DFT results

Compound  System  Theory  Remark  Most stable charge state over the full E$_{F}$ range of the a-InGa$_{3}$Zn$_{2}$O$_{8}$ bandgap [e]
C on O's site near the interface of amorphous Al2O3 on amorphous InGa3Zn2O8  1.8 Å into the amorphous InGa3Zn2O8 from interface 1  DFT (r2SCAN)  one site in one model; shallow levels aren't counted; includes a wider rearrangement of the stack; its depth differs with its charge  6